- OsAl [Pm-3m, no. 221], Na diffusing by the vacancy mechanism, substitutional on the Os site, paired with V_Os: RPBE on r²SCAN geometries (remark: the same calculation in r2SCAN missed its lab check; an upper bound) diffusion activation energy at constant vacancy concentration 2.42 eV